Computed values

crystal  space group  case  functional  remark  result
GaScO3  Cm  -  r²SCAN+D3(BJ)  -  average volume per atom 11.6 A^3/atom
AsBi2ClLu2  P3m1, No. 156  P = 2 GPa  r²SCAN+D3(BJ)  -  ΔV/V -5.046 %
ordered Mg0.5Zn0.5O  P-4m2, No. 115  +2% (001) biaxial strain  PBE  without LO-TO splitting  highest phonon wavenumber at q = 0 (without LO–TO splitting) 515 cm-1
nickelous oxide  -  2D sheet, biaxial strain ε∥ = -1%  PW91  -  density of electronic states g(E) within roughly 0.2 eV on either side of the Fermi level 0.669 states/eV per atom; spin polarization around the Fermi energy -41.91 %; highest spin magnetic moment among all atomic sites 0.895 μ_B
BiSn  I-4m2, No. 119  +3.6% (100) biaxial strain  r²SCAN  doubtful  strain-induced change in total energy 13.89 meV atom⁻¹
CsCl-type InNi  -  -  r²SCAN  -  average volume per atom 15.1 A^3/atom
GeO8SiSn2  Pm, No. 6  -  PBE+D3(BJ)  -  average volume per atom 10.6 A^3/atom
AlB4Ti  Pmmm, No. 47  constrained to the ZrAlB4 lattice  PBE  -  density of electronic states g(E) within roughly 0.2 eV on either side of the Fermi level 0.188 states/eV per atom
ordered Mg0.375Zn0.625Se  Pm, No. 6  -  r²SCAN  -  heat of formation -1.07 eV/atom
AgCuIn2Se4  Aem2, No. 39  -  PBE  -  average volume per atom 27.3 A^3/atom
As5BGa4  R3m, No. 160  -  GFN1-xTB (tight binding)  -  C44 29.51 GPa
O6Pb2SnTi  I4mm, No. 107  +0.8% (001) biaxial strain  r²SCAN  -  average volume per atom 13.2 A^3/atom
ordered In1.5Al0.5O3  R3, No. 146  -  PBE  doubtful: it includes the strain energy of another functional's geometry  heat of formation -1.78 eV/atom
GaN3Sc2  P-3m1, No. 164  -  PBE  -  heat of formation -1.25 eV/atom
HfO6Pb2Ti  P4/mmm, No. 123  P = 4 GPa  GLLB-SC  doubtful  average electron effective mass 0.95 mₑ
CGe3Si2  Imm2, No. 44  +3% axial strain along [001] at fixed cross-section  GFN1-xTB (tight binding)  -  density of electronic states g(E) within roughly 0.2 eV on either side of the Fermi level 0.033 states/eV per atom; strain-induced change in total energy 6.923 meV atom⁻¹; uniaxial tensile stress (negative in compression) 3.771 GPa
MoS6W2  -  2D sheet, εxx = +4.8%, other strain components zero, x ∥ shortest lattice vector  PBE+rVV10L  -  EA 4.32 eV
NbSTe  P-3m1, No. 164  -  rev-vdW-DF2  -  density of electronic states g(E) within roughly 0.2 eV on either side of the Fermi level 0.750 states/eV per atom
Co6Rh  Cmcm, No. 63  -  PBEsol  doubtful  magnetic moment 1.58 μ_B/atom
AsHgSe2  R-3m, No. 166  -  r²SCAN  -  density of electronic states g(E) within roughly 0.2 eV on either side of the Fermi level 0.443 states/eV per atom; avg. Fermi velocity vF 7.574 10⁵ m/s
PdRuZn2  Pmm2, No. 25  -  LDA  -  polycrystalline shear wave velocity 2.649 km/s; θD from elastic constants 373.0 K
shandite-type Co3InS2Sn  -  [11-20]–[0001] shear strain: +0.75%  PET-OMat-S (machine-learned potential)  -  strain-induced change in total energy 0.165 meV atom⁻¹; shearing stress (τ) 0.441 GPa
HfPtS2Se2  Pm, No. 6  [010]–[100] shear strain: +2.25%  PBE  -  calculated direct band gap 0.772 eV
FeMn2CSn  P4/mmm  -  PBEsol  -  magnetic moment 0.60 μ_B/atom